DFT results

crystal  space group  case  theory  result
4H-SiC  #186  Si-site Mg adjacent to Si-site vanadium, 4H polytype, charge 0, spin 1/2, on the hexagonal site of Si and the quasi-cubic site of Si, about C1 symmetry, nucleus: C with 3 Si at 1.82 to 1.83 Å and 1 Mg at 2.08 Å, 3.43 Å from the atom with the most spin  DD-PBE0 on HSE06 geometries  isotropic ¹³C hyperfine coupling a 14.3 MHz; axial ¹³C hyperfine coupling b (A∥ = a + 2b) 16.4 MHz; net spin on the atom (in its Voronoi cell) 0.161 electrons
cubic diamond (C)  -  substitutional S, charge +1, spin 1/2, about C3v symmetry, nucleus: C with 4 C at 1.53 to 1.54 Å, 3.82 Å from the atom with the most spin, mean of 3 alike  HSE  isotropic ¹³C hyperfine coupling a 16.0 MHz; axial ¹³C hyperfine coupling b (A∥ = a + 2b) 1.27 MHz; net spin on the atom (in its Voronoi cell) 0.011 electrons; net s spin on the atom (in its PAW sphere) 0.002 electrons; net p spin on the atom (in its PAW sphere) 0.006 electrons